Simulation summary

1. hafnium yttrium boride HfYB4 in No. 47: HSE06 hybrid DFT lowest optical phonon at the zone centre (negative if imaginary) 182.5 cm⁻¹
2. Mo3S6Se2Sn in No. 156: r2SCAN+D3(BJ) lowest optical phonon at the zone centre (negative if imaginary) 16.49 cm⁻¹
3. lanthanum indium silicide LaInSi in No. 194: r2SCAN meta-GGA lowest optical phonon at the zone centre (negative if imaginary) -71.29 cm⁻¹
4. tungsten germanide WGe2 in No. 180: r2SCAN meta-GGA lowest optical phonon at the zone centre (negative if imaginary) 112.3 cm⁻¹
5. Mg6ZrO8 in Fm-3m: PET-OMAD-S+D3(BJ) (machine-learned potential) lowest optical phonon at the zone centre (negative if imaginary) 168.3 cm⁻¹, mean lattice thermal conductivity at 300 K 11.75 W/(m K), mean lattice thermal conductivity at 300 K with a single isotope of each element 12.01 W/(m K)
6. Cs2BaH4 in I4/mmm: WC lowest optical phonon at the zone centre (negative if imaginary) -204.9 cm⁻¹
7. silver manganese gallium telluride AgMn2GaTe4 in No. 121: SevenNet-l3i5 (machine-learned potential) lowest optical phonon at the zone centre (negative if imaginary) 39.39 cm⁻¹
8. Cl6K2Si in No. 225: r2SCAN meta-GGA lowest optical phonon at the zone centre (negative if imaginary) 23.02 cm⁻¹
9. BrLaO in No. 129, 1 GPa: HSE06 hybrid DFT lowest optical phonon at the zone centre (negative if imaginary) 90.23 cm⁻¹
10. AgAlSe4Si in No. 82, +2% axial strain in the [001] direction: r2SCAN meta-GGA lowest optical phonon at the zone centre (negative if imaginary) 51.28 cm⁻¹, mean electronic relative permittivity 6.213, long-wavelength refractive index (mean over directions) 2.493, birefringence (extraordinary less ordinary index) -0.022
11. Pt3Au2Cu intermetallic in No. 164: EAM (force field) lowest optical phonon at the zone centre (negative if imaginary) 30.45 cm⁻¹
12. NbSn3Se8 in P2/m: r2SCAN+D3(BJ) lowest optical phonon at the zone centre (negative if imaginary) -56.31 cm⁻¹
13. gold gallium telluride AuGaTe2 in No. 1, under biaxial strain of +0.5% in the (001) plane: rVV10 lowest optical phonon at the zone centre (negative if imaginary) 24.57 cm⁻¹
14. Hf2N2O in No. 12: DFT (PBEsol) lowest optical phonon at the zone centre (negative if imaginary) 97.03 cm⁻¹
15. Ca2O10SiSnTi2 in No. 5, under biaxial strain of +1.5% in the (010) plane: r2SCAN meta-GGA lowest optical phonon at the zone centre (negative if imaginary) -177.1 cm⁻¹
16. TaNi2Al in Fm-3m: r2SCAN meta-GGA lowest optical phonon at the zone centre (negative if imaginary) 126.5 cm⁻¹